Crystal	System	Functional	Bader effective charge of iridium in the ground state [e]	Bader charge on core-ionised Ir, counting the hole's positive charge [e]
bare Ir(111)	surface Ir atom (bonded to 9 Ir, and to Al of the adsorbate; level with the adsorbate-free surface's top heavy atom) beside intact adsorbed AlCl3, coverage 0.98 per nm²	r2SCAN on r2SCAN+rVV10 geometries	-0.66	-0.76